revPBE run on SiC [P63/mmc] (remark: doubtful: it includes the strain energy of another functional's geometry) finished: energy per atom referenced to the P63mc structure = 792.4 meV per atom